## silver tin antimonide Ag4SnSb [P4/mmm]
vdW-DF-cx results
remark: doubtful: it includes the strain energy of another functional's geometry
formation energy from the elements: 0.0 eV/atom

## SrZn2 intermetallic [P6_3/mmc], Al on the Zn site (6-fold site), 1 in 24
DFT (PBEsol) results
energy of substitution: -0.2 eV